DFT results

When a Ge atom (bonded to 3 Si at 2.37 to 2.40 Å and 1 Ge at 2.44 Å; 3.9 Å from the defect's centre; 4.9 Å into the Si0.5Ge0.5 from the interface) at a Ge vacancy (charge 0; 2.1 Å into the Si0.5Ge0.5 from the interface) in a stack of pseudomorphic Si0.5Ge0.5 on Si(001) is calculated with PBEsol ΔSCF on HSE06 geometries (remark: atoms' shifts narrowly missed their lab check; one small model of the interface), the ΔBE(Ge 2p) vs. the interior average of defect-free Si0.5Ge0.5 is -0.13 eV, the initial-state component of the Ge 2p binding-energy shift, referenced to the average peak position inside the pristine Si0.5Ge0.5 is -0.09 eV and the core-hole screening term in the germanium 2p photoemission shift from the mean line inside the Si0.5Ge0.5 before the defect is introduced is -0.04 eV.